Relaxed structures from a DFT study of these cases:
- C on O's site with added H near the interface of amorphous HfO2 on amorphous In3GaZn2O8
- C on O's site near the interface of amorphous HfO2 on amorphous In3GaZn2O8

They can include metastable forms and reference structures, such as a clean host or a free molecule. Learned potentials proposed many of the starting structures, and made any amorphous part.

A periodic cell (CGa10Hf40In30O159Zn20, charge -2), relaxed in r2SCAN:
260
Lattice="11 0 0 0 11 0 0 0 26.6804" pbc="T T T"
O 4.33 5.709 0.304
In 1.732 9.25 0.282
O 5.055 10.978 0.481
Ga 0.828 4.075 0.733
O 3.491 8.242 0.695
O 10.47 5.356 0.848
In 9.606 1.83 0.959
Zn 5.045 1.848 1.088
O 0.433 7.735 1.095
O 6.988 5.288 1.414
Zn 6.904 7.382 1.414
O 8.856 7.328 1.525
O 7.399 9.647 1.456
In 9.61 9.369 1.797
O 0.544 2.611 1.881
O 0.697 10.183 1.891
O 1.935 5.04 1.965
In 4.848 9.507 1.973
In 1.809 0.958 2.142
In 3.671 6.48 2.1
Zn 7.229 0.38 2.347
In 8.876 5.258 2.322
O 3.55 2.147 2.415
Ga 0.752 6.45 2.414
O 9.232 0.384 2.465
O 6.41 2.242 2.494
Zn 5.946 4.099 2.494
O 9.116 3.19 2.742
O 5.393 7.6 2.728
O 3.124 10.396 2.948
Zn 3.032 3.787 3.321
O 2.138 7.327 3.291
O 4.596 5.014 3.466
O 10.514 5.883 3.642
O 5.782 10.682 3.553
In 1.539 9.226 3.749
Zn 4.266 0.863 3.831
O 10.268 9.06 3.878
Zn 7.742 2.437 3.963
In 10.971 3.425 3.984
O 0.714 1.284 4.214
O 7.883 5.62 4.22
In 9.958 0.114 4.516
In 5.767 6.593 4.66
In 9.242 7.368 4.69
O 1.852 3.925 4.815
O 8.009 0.699 4.937
O 7.28 8.096 4.887
In 6.655 9.948 5.359
O 3.517 1.359 5.483
O 7.043 3.115 5.666
O 9.79 3.698 5.659
O 3.853 6.932 5.684
O 1.872 9.292 5.799
Ga 8.085 4.671 5.858
In 1.552 1.251 6.218
In 2.596 5.298 6.204
O 6.317 5.52 6.362
O 4.766 9.724 6.388
O 10.693 0.104 6.513
O 9.906 7.978 6.565
Ga 3.379 8.476 6.563
Ga 4.262 0.435 6.91
Zn 5.49 3.612 6.85
In 7.642 1.468 6.952
Zn 0.323 9.223 6.981
O 7.498 10.394 7.234
O 5.572 1.602 7.423
O 3.801 4.231 7.478
O 8.808 5.344 7.468
O 1.031 5.576 7.504
In 10.589 4.025 7.678
O 2.741 0.353 7.923
O 0.869 2.308 7.946
Ga 9.152 7.083 7.94
O 9.079 2.377 8.096
Zn 6.374 6.097 8.159
O 2.869 8.108 8.306
In 10.329 0.647 8.559
O 6.329 4.124 8.799
O 7.54 7.596 8.752
O 0.485 9.822 8.865
Zn 1.492 6.758 9.007
In 7.03 9.705 9.107
O 10.413 7.058 9.291
Zn 5.421 1.37 9.414
Zn 2.169 1.959 9.352
In 4.302 4.514 9.499
In 2.628 9.816 9.529
O 4.994 10.431 9.613
O 7.28 1.31 9.749
In 8.029 3.425 9.764
O 10.085 4.273 9.817
O 5.265 6.473 9.803
O 9.042 10.09 9.763
O 3.995 2.502 9.917
Ga 10.493 8.845 10.239
O 2.671 5.664 10.307
O 10.444 1.277 10.528
O 1.306 8.093 10.689
O 2.337 0.479 10.764
Ga 9.829 5.94 10.785
In 7.02 7.072 10.958
O 8.043 5.287 11.137
In 8.541 0.647 11.248
In 3.807 7.186 11.188
O 6.648 9.1 11.202
O 1.686 2.997 11.27
O 9.17 7.695 11.339
Ga 5.15 10.15 11.545
In 10.624 3.107 11.62
O 3.558 9.162 11.614
Zn 0.758 0.44 11.829
O 8.52 2.758 11.836
In 3.58 1.944 11.951
O 10.769 9.765 12.09
In 2.134 4.806 12.204
O 10.92 5.298 12.189
O 5.444 0.891 12.266
O 4.132 4.034 12.262
O 5.458 6.67 12.529
In 1.274 8.404 12.758
Zn 7.82 4.2 12.948
O 8.059 10.766 13.03
In 9.082 8.85 13.078
O 10.844 1.548 13.175
Ga 5.523 4.836 13.171
O 2.481 6.702 13.195
O 2.626 1.046 13.613
O 5.189 9.845 13.703
O 10.649 7.559 13.895
Zn 5.811 7.998 13.921
O 1.236 3.974 14.014
O 7.686 7.831 14.138
Hf 6.383 0.373 14.198
Hf 10.947 5.634 14.337
Zn 3.374 10.416 14.336
O 9.157 4.631 14.361
Zn 9.762 0.778 14.656
Hf 1.195 2.062 14.714
O 2.141 8.896 14.685
C 4.376 5.44 14.839
O 5.25 1.94 15.044
Hf 3.028 7.162 15.319
O 0.468 0.042 15.439
O 8.109 0.341 15.42
Zn 8.313 6.738 15.514
O 4.87 7.997 15.643
O 10.41 2.47 15.658
Hf 5.869 3.785 15.823
O 1.452 5.992 15.806
O 4.272 5.275 16.079
O 2.508 2.466 16.24
O 5.864 10.768 16.198
O 7.534 2.729 16.341
O 7.044 5.362 16.296
O 9.988 5.961 16.255
O 3.086 10.758 16.311
Hf 9.239 3.907 16.39
Hf 1.316 9.79 16.687
Hf 4.389 1.156 16.887
O 7.636 7.878 17.055
Hf 5.821 8.9 17.182
Hf 7.822 0.853 17.333
O 2.481 7.898 17.323
O 4.871 3.208 17.393
O 10.79 8.286 17.373
O 0.115 4.102 17.588
Hf 0.643 6.423 17.651
O 9.507 10.64 17.687
Hf 1.972 3.295 17.944
O 8.606 4.606 18.207
O 9.224 2.02 18.3
Hf 7.08 5.991 18.308
Hf 9.036 8.763 18.349
O 5.999 1.186 18.385
O 5.3 7.368 18.396
O 4.504 9.887 18.496
O 7.244 9.959 18.511
O 1.282 10.667 18.508
O 3.361 1.863 18.675
O 2.181 5.168 18.697
O 0.866 2.108 19.132
Hf 10.468 0.531 19.279
O 5.962 4.801 19.299
Hf 3.58 8.135 19.331
Hf 10.031 3.644 19.431
Hf 5.289 2.95 19.482
O 10.667 5.864 19.487
O 8.32 7.141 19.484
O 1.472 7.702 19.736
O 9.997 9.442 20.02
Hf 5.916 10.657 20.033
Hf 2.509 0.655 20.1
O 6.875 2.462 20.537
Hf 1.521 5.765 20.633
O 3.617 6.562 20.619
O 4.545 1.017 20.723
O 9.833 1.923 20.741
O 8.712 4.482 20.712
O 2.732 9.685 20.711
O 5.096 9.009 20.898
O 0.646 0.154 21.026
O 0.489 3.981 21.014
O 4.285 3.672 21.124
Hf 9.297 6.321 21.138
Hf 0.71 9.05 21.2
O 7.373 10.644 21.351
O 2.307 1.913 21.706
O 0.104 6.957 21.876
Hf 7.523 3.499 22.043
Hf 0.327 2.133 22.11
O 8.054 7.597 22.081
Hf 4.396 5.486 22.191
O 6.409 5.201 22.364
O 2.262 5.627 22.515
Hf 3.923 9.11 22.585
Hf 8.236 9.515 22.649
Hf 4.165 2.141 22.652
O 1.98 8.543 22.804
O 10.248 9.374 22.795
O 4.184 0.019 23.091
O 8.842 5.317 23.055
O 6.198 2.353 23.245
O 4.817 7.338 23.244
O 8.929 2.59 23.29
O 4.042 4.049 23.6
O 0.608 0.667 23.725
O 0.459 3.251 23.805
Hf 7.254 6.582 23.799
Hf 1.358 6.854 23.827
O 7.275 8.646 24.226
O 8.633 10.908 24.218
O 3.236 1.841 24.544
Hf 9.739 4.189 24.556
Hf 7.536 1.679 24.68
Hf 10.514 10.229 24.703
O 3.783 9.17 24.819
O 6.139 0.17 24.891
O 10.937 5.891 24.876
O 5.764 5.766 24.987
O 2.812 6.28 25.021
Hf 4.122 0.099 25.247
O 0.596 8.483 25.226
Hf 1.185 1.855 25.295
O 8.421 6.258 25.445
O 8.031 3.506 25.467
Hf 3.861 4.277 25.579
Hf 4.493 7.356 25.595
Hf 7.278 9.88 26.069
O 10.832 0.539 26.198
O 10.595 3.082 26.165
O 9.283 9.134 26.186
O 5.288 3.102 26.324
O 2.158 3.505 26.26
Zn 6.738 4.646 26.312
Hf 10.037 7.101 26.342
O 2.372 0.279 26.43
O 6.075 8.246 26.504
O 7.939 0.943 26.601

A periodic cell (CGa10Hf40In30O159Zn20, charge +3, net moment 1 μB), relaxed in r2SCAN:
260
Lattice="11 0 0 0 11 0 0 0 26.6804" pbc="T T T"
O 4.369 5.734 0.339
In 1.725 9.251 0.283
O 5.076 10.992 0.512
Ga 0.832 4.079 0.737
O 3.478 8.258 0.735
In 9.624 1.829 0.94
O 10.504 5.386 0.899
Zn 5.046 1.863 1.067
O 0.413 7.773 1.129
O 6.994 5.298 1.415
Zn 6.907 7.389 1.425
O 7.426 9.649 1.48
O 8.858 7.341 1.586
In 9.624 9.391 1.792
O 0.573 2.612 1.904
O 0.708 10.195 1.929
In 1.862 0.947 2.014
O 1.937 5.043 1.982
In 4.847 9.507 1.969
In 3.649 6.502 2.104
Zn 7.216 0.412 2.255
In 8.876 5.26 2.311
O 3.556 2.157 2.405
Zn 5.899 4.118 2.434
Ga 0.736 6.449 2.411
O 9.24 0.406 2.464
O 6.401 2.267 2.478
O 9.133 3.199 2.73
O 5.383 7.611 2.758
O 3.126 10.407 2.969
Zn 3.009 3.791 3.285
O 2.119 7.314 3.328
O 4.578 5.019 3.468
O 5.783 10.708 3.538
O 10.513 5.887 3.661
In 1.558 9.228 3.747
Zn 4.261 0.883 3.807
Zn 7.743 2.425 3.895
In 10.971 3.413 3.942
O 10.279 9.086 3.899
O 0.699 1.293 4.239
O 7.896 5.647 4.204
In 9.966 0.133 4.493
In 5.755 6.592 4.623
In 9.234 7.378 4.635
O 1.836 3.889 4.805
O 8.016 0.684 4.885
O 7.274 8.085 4.931
In 6.634 9.946 5.301
O 3.534 1.39 5.47
O 7.014 3.101 5.585
O 9.761 3.653 5.614
Ga 8.063 4.649 5.795
O 3.857 6.919 5.757
O 1.861 9.239 5.825
In 1.551 1.296 6.188
In 2.581 5.281 6.157
O 6.286 5.47 6.275
O 4.763 9.724 6.407
O 10.683 0.097 6.517
O 9.896 7.945 6.527
Ga 3.38 8.472 6.599
In 7.64 1.478 6.835
Zn 5.445 3.581 6.765
Ga 4.277 0.459 6.882
Zn 0.274 9.225 6.952
O 7.484 10.418 7.173
O 5.602 1.596 7.428
O 3.757 4.176 7.423
O 8.767 5.304 7.438
O 0.981 5.547 7.429
In 10.541 3.997 7.611
O 2.723 0.408 7.849
O 0.81 2.308 7.924
Ga 9.111 7.058 7.879
O 9.031 2.346 8.045
Zn 6.322 6.1 8.027
O 2.909 8.125 8.413
In 10.288 0.636 8.555
O 6.287 4.136 8.705
O 7.493 7.591 8.659
Zn 1.362 6.682 8.945
O 0.473 9.782 8.882
In 6.964 9.672 8.988
Zn 2.125 2.078 9.318
O 10.355 7.023 9.251
Zn 5.455 1.388 9.425
In 4.299 4.471 9.44
In 2.61 9.986 9.43
In 7.988 3.473 9.629
O 5.228 6.483 9.626
O 4.985 10.458 9.559
O 8.988 10.069 9.67
O 9.985 4.231 9.834
O 3.975 2.481 9.886
O 7.268 1.518 9.975
O 2.642 5.605 10.174
Ga 10.475 8.797 10.226
O 10.267 1.3 10.536
In 3.63 7.395 10.603
O 2.219 0.563 10.688
O 1.276 7.86 10.74
Ga 9.749 5.929 10.756
In 6.895 7.133 10.822
O 7.911 5.333 11.048
O 6.629 9.156 11.117
O 1.639 3.04 11.166
In 8.47 0.45 11.253
O 9.104 7.679 11.269
O 3.461 9.229 11.505
In 10.619 3.082 11.632
Ga 5.105 10.159 11.55
Zn 0.683 0.386 11.779
In 3.522 1.929 11.92
O 10.768 9.676 11.997
In 2.106 4.826 12.083
O 5.375 0.899 12.22
O 8.466 2.721 12.165
O 4.092 4.04 12.177
O 10.738 5.233 12.22
O 5.083 6.879 12.342
In 1.322 8.374 12.766
O 10.795 1.488 13.11
C 7.788 3.298 13.091
Zn 7.673 5.297 13.073
In 9.066 8.705 13.074
O 8.114 10.611 13.096
Ga 5.044 5.207 13.185
O 2.163 6.46 13.441
O 2.563 0.964 13.541
O 5.229 9.877 13.637
O 7.587 7.233 13.723
O 7.02 2.618 13.82
Zn 5.748 8.03 13.821
O 1.199 3.887 13.925
O 10.632 7.591 13.926
Hf 6.336 0.523 14.237
Hf 0.171 5.667 14.299
Zn 3.388 10.364 14.298
Zn 9.714 0.66 14.601
O 2.257 8.752 14.643
Hf 1.154 1.987 14.667
O 4.278 5.244 14.919
O 5.005 1.91 15.156
O 9.409 5.261 15.186
O 8.039 0.425 15.425
Hf 3.084 6.99 15.369
O 0.427 10.941 15.37
O 10.319 2.429 15.505
Zn 8.011 6.638 15.539
O 4.89 7.934 15.592
Hf 5.618 3.821 15.831
O 1.337 6.002 15.963
O 2.378 2.326 16.249
O 5.819 10.784 16.186
O 3.067 10.657 16.26
O 6.715 5.42 16.392
O 7.338 2.788 16.483
Hf 9.183 3.679 16.534
Hf 1.303 9.755 16.663
Hf 4.246 1.117 16.913
O 7.647 7.948 16.914
Hf 5.768 8.93 17.153
Hf 7.714 0.872 17.339
O 2.54 7.837 17.298
O 10.75 8.191 17.342
O 4.558 3.439 17.385
O 0.109 4.151 17.549
O 9.435 10.695 17.697
Hf 1.976 3.315 17.916
Hf 0.867 6.553 17.909
O 8.702 4.833 18.11
O 9.22 2.14 18.187
O 5.884 1.248 18.348
Hf 9.009 8.787 18.332
Hf 7.021 6.013 18.355
O 5.319 7.403 18.421
O 1.24 10.691 18.444
O 4.468 9.914 18.484
O 7.177 9.973 18.482
O 3.314 1.868 18.695
O 2.227 5.145 18.796
O 0.842 2.164 19.114
Hf 10.454 0.581 19.239
O 5.987 4.774 19.344
Hf 10.072 3.73 19.445
Hf 3.658 8.162 19.443
Hf 5.204 2.975 19.5
O 10.707 5.892 19.545
O 8.297 7.208 19.476
O 1.525 7.676 19.696
O 10.033 9.433 19.963
Hf 5.882 10.705 20.035
Hf 2.469 0.68 20.135
O 6.812 2.413 20.506
O 4.489 1.03 20.74
O 9.792 1.976 20.68
O 8.664 4.532 20.654
O 3.629 6.579 20.714
O 2.68 9.708 20.73
Hf 1.543 5.74 20.752
O 5.049 9.037 20.894
O 0.586 0.183 21.004
O 0.465 3.992 21.057
Hf 9.283 6.361 21.148
O 4.262 3.69 21.164
Hf 0.677 9.071 21.218
O 7.344 10.63 21.338
O 2.26 1.922 21.739
O 0.12 6.982 21.881
Hf 7.513 3.469 21.985
Hf 0.259 2.125 22.124
O 8.03 7.618 22.092
Hf 4.421 5.491 22.277
O 6.428 5.187 22.384
O 2.266 5.62 22.609
Hf 3.891 9.127 22.628
Hf 4.138 2.144 22.679
Hf 8.198 9.531 22.672
O 1.956 8.564 22.829
O 10.218 9.398 22.785
O 8.882 5.354 23.041
O 4.189 0.025 23.118
O 6.198 2.351 23.229
O 8.934 2.597 23.25
O 4.807 7.372 23.282
O 0.583 0.67 23.726
O 4.048 4.038 23.653
O 0.451 3.252 23.819
Hf 7.275 6.581 23.811
Hf 1.361 6.88 23.886
O 8.617 10.919 24.243
O 7.272 8.642 24.267
Hf 9.736 4.207 24.542
O 3.206 1.819 24.564
Hf 7.523 1.695 24.671
Hf 10.501 10.241 24.707
O 6.13 0.186 24.916
O 10.937 5.903 24.913
O 3.742 9.187 24.859
O 5.763 5.791 24.99
O 2.808 6.307 25.093
O 0.587 8.499 25.25
Hf 4.124 0.109 25.275
Hf 1.177 1.883 25.279
O 8.038 3.511 25.451
O 8.423 6.245 25.475
Hf 3.859 4.309 25.622
Hf 4.504 7.378 25.608
Hf 7.278 9.892 26.086
O 10.849 0.549 26.209
O 10.595 3.113 26.188
O 9.285 9.143 26.215
O 5.297 3.134 26.344
O 2.169 3.497 26.288
Zn 6.759 4.668 26.298
Hf 10.032 7.11 26.363
O 2.388 0.302 26.521
O 7.928 0.961 26.63
O 6.049 8.287 26.565

A periodic cell (CGa10Hf40In30O159Zn20, charge +4), relaxed in r2SCAN:
260
Lattice="11 0 0 0 11 0 0 0 26.6804" pbc="T T T"
In 1.72 9.25 0.282
O 4.357 5.727 0.35
O 5.069 10.997 0.514
Ga 0.827 4.081 0.743
O 3.466 8.252 0.74
In 9.617 1.835 0.936
O 10.499 5.388 0.907
Zn 5.017 1.872 1.05
O 0.407 7.773 1.139
O 6.971 5.304 1.415
Zn 6.897 7.393 1.428
O 7.422 9.639 1.475
O 8.85 7.338 1.602
In 9.606 9.398 1.788
O 0.55 2.618 1.908
O 0.687 10.203 1.917
In 1.843 0.953 2.004
O 1.92 5.034 2.01
In 4.831 9.504 1.96
In 3.628 6.499 2.111
Zn 7.196 0.43 2.186
In 8.853 5.257 2.299
O 3.528 2.17 2.379
Zn 5.863 4.124 2.418
Ga 0.715 6.444 2.418
O 9.22 0.414 2.461
O 6.359 2.271 2.476
O 9.101 3.2 2.719
O 5.367 7.61 2.761
O 3.113 10.415 2.958
Zn 2.982 3.779 3.303
O 2.096 7.311 3.34
O 4.549 5.012 3.478
O 5.779 10.714 3.504
O 10.496 5.86 3.669
In 1.531 9.236 3.711
Zn 4.27 0.903 3.759
Zn 7.711 2.414 3.874
In 10.93 3.429 3.927
O 10.255 9.089 3.894
O 0.676 1.299 4.215
O 7.871 5.646 4.199
In 9.95 0.141 4.482
In 5.744 6.582 4.611
In 9.215 7.375 4.616
O 1.805 3.825 4.845
O 7.996 0.685 4.879
O 7.257 8.073 4.957
In 6.629 9.95 5.258
O 3.546 1.468 5.412
O 6.958 3.096 5.566
O 9.698 3.607 5.603
O 3.839 6.909 5.74
Ga 8.015 4.64 5.781
O 1.829 9.261 5.786
In 1.538 1.411 6.136
In 2.569 5.266 6.147
O 6.245 5.463 6.279
O 4.738 9.764 6.35
O 10.663 0.129 6.507
O 9.864 7.954 6.517
Ga 3.366 8.501 6.486
Zn 5.399 3.577 6.741
Ga 4.268 0.511 6.801
In 7.614 1.488 6.807
Zn 0.235 9.252 6.904
O 7.442 10.428 7.159
O 0.896 5.527 7.328
O 3.731 4.173 7.439
O 8.725 5.298 7.423
O 5.587 1.595 7.456
In 10.471 3.97 7.589
O 2.711 0.505 7.772
Ga 9.05 7.06 7.842
O 0.76 2.312 7.926
Zn 6.279 6.071 8.041
O 8.967 2.333 8.072
O 2.899 8.196 8.31
In 10.248 0.632 8.545
O 7.428 7.587 8.632
O 6.261 4.136 8.709
Zn 1.201 6.57 8.878
In 6.906 9.661 8.945
O 0.459 9.783 8.858
O 10.273 7.012 9.233
Zn 2.085 2.09 9.314
In 2.593 10.074 9.276
Zn 5.429 1.331 9.435
In 4.307 4.416 9.474
O 8.963 10.021 9.629
O 4.893 10.402 9.588
In 7.947 3.471 9.655
O 5.205 6.469 9.713
O 9.962 4.207 9.842
O 3.947 2.432 9.896
O 2.582 5.541 10
O 7.21 1.542 10.083
Ga 10.475 8.778 10.2
In 3.48 7.44 10.25
O 10.174 1.25 10.557
O 1.281 7.751 10.641
O 2.242 0.488 10.694
Ga 9.718 5.915 10.76
In 6.919 7.177 10.796
O 7.904 5.352 11.003
O 1.537 2.939 11.117
O 6.636 9.204 11.099
In 8.391 0.33 11.237
O 9.118 7.681 11.299
In 10.499 3.03 11.647
O 3.52 8.999 11.618
Ga 5.062 10.101 11.597
Zn 0.671 0.38 11.751
In 3.499 1.922 11.924
In 1.932 4.801 11.862
O 10.912 9.604 11.959
O 4 4.077 12.079
O 5.339 0.858 12.245
O 10.769 5.206 12.199
O 8.38 2.852 12.396
O 5.714 6.548 12.647
In 1.567 8.332 12.66
Zn 7.505 5.516 13.029
O 10.829 1.488 13.098
In 9.294 8.687 13.119
O 8.251 10.574 13.13
C 7.612 3.524 13.167
Ga 4.351 5.451 13.193
O 2.641 6.403 13.233
O 2.587 0.935 13.545
O 5.289 9.851 13.669
O 10.914 7.494 13.811
O 6.771 2.883 13.882
O 1.297 3.893 13.876
O 7.83 7.355 13.884
Zn 5.972 8.061 13.939
Hf 6.319 0.566 14.26
Hf 0.211 5.587 14.336
Zn 3.43 10.353 14.332
Zn 9.716 0.675 14.543
O 2.338 8.699 14.628
Hf 1.187 1.989 14.66
O 4.333 5.242 15.011
O 4.985 1.863 15.201
O 9.508 5.262 15.253
O 8.036 0.546 15.391
O 0.428 10.94 15.358
O 10.364 2.469 15.469
Hf 3.171 7.067 15.494
Zn 8.12 6.612 15.632
O 4.985 7.945 15.639
Hf 5.649 3.803 15.843
O 1.409 6.016 15.927
O 5.874 10.773 16.207
O 2.378 2.3 16.263
O 3.075 10.624 16.27
O 6.755 5.41 16.389
O 7.354 2.794 16.524
Hf 9.213 3.654 16.564
Hf 1.283 9.775 16.682
Hf 4.259 1.074 16.965
O 7.68 7.931 16.976
Hf 5.826 8.942 17.22
Hf 7.728 0.869 17.339
O 2.583 7.842 17.334
O 10.783 8.184 17.337
O 4.565 3.409 17.397
O 0.156 4.178 17.555
O 9.453 10.693 17.685
Hf 2.019 3.31 17.926
Hf 0.883 6.519 17.913
O 8.74 4.848 18.11
O 9.261 2.142 18.175
O 5.912 1.243 18.367
Hf 7.053 6.012 18.367
Hf 9.044 8.785 18.358
O 1.245 10.704 18.445
O 5.338 7.407 18.453
O 4.493 9.941 18.496
O 7.214 9.978 18.522
O 3.328 1.851 18.715
O 2.259 5.154 18.797
O 0.862 2.176 19.122
Hf 10.469 0.591 19.245
O 6.01 4.77 19.341
Hf 5.22 2.978 19.51
Hf 10.107 3.742 19.461
O 10.729 5.894 19.548
O 8.323 7.207 19.499
Hf 3.675 8.175 19.468
O 1.536 7.676 19.696
O 10.053 9.451 19.974
Hf 5.908 10.732 20.071
Hf 2.481 0.688 20.168
O 6.826 2.405 20.515
O 9.806 1.987 20.68
O 8.678 4.53 20.652
O 3.643 6.594 20.729
O 2.688 9.712 20.739
O 4.501 1.041 20.763
Hf 1.564 5.75 20.761
O 5.064 9.059 20.911
O 0.596 0.191 21.012
O 0.48 4.002 21.068
O 4.271 3.7 21.167
Hf 9.295 6.356 21.169
Hf 0.69 9.073 21.234
O 7.368 10.649 21.367
O 2.266 1.933 21.758
O 0.133 6.986 21.886
Hf 7.528 3.469 21.991
Hf 0.262 2.129 22.139
O 8.041 7.615 22.106
Hf 4.434 5.495 22.289
O 6.438 5.186 22.388
O 2.277 5.627 22.616
Hf 3.901 9.129 22.647
Hf 4.147 2.155 22.693
Hf 8.209 9.527 22.688
O 1.965 8.566 22.839
O 10.228 9.4 22.794
O 8.885 5.347 23.047
O 4.183 0.031 23.128
O 6.207 2.356 23.234
O 8.944 2.594 23.256
O 4.821 7.374 23.293
O 0.586 0.675 23.732
O 4.053 4.043 23.657
O 0.459 3.26 23.826
Hf 7.275 6.578 23.82
Hf 1.362 6.881 23.894
O 7.276 8.637 24.277
O 8.619 10.915 24.259
O 3.213 1.831 24.578
Hf 9.739 4.207 24.552
Hf 7.522 1.693 24.677
Hf 10.505 10.245 24.717
O 6.13 0.183 24.917
O 10.936 5.906 24.92
O 3.745 9.186 24.866
O 5.76 5.789 24.998
O 2.806 6.303 25.099
Hf 4.122 0.111 25.279
Hf 1.18 1.888 25.285
O 0.587 8.499 25.255
O 8.044 3.504 25.46
O 8.423 6.238 25.483
Hf 3.855 4.306 25.627
Hf 4.5 7.372 25.616
Hf 7.275 9.883 26.081
O 10.843 0.557 26.213
O 10.597 3.118 26.19
O 9.286 9.14 26.219
O 5.303 3.135 26.334
O 2.168 3.497 26.303
Zn 6.76 4.663 26.297
Hf 10.031 7.111 26.369
O 2.379 0.299 26.517
O 7.913 0.958 26.646
O 6.039 8.288 26.569
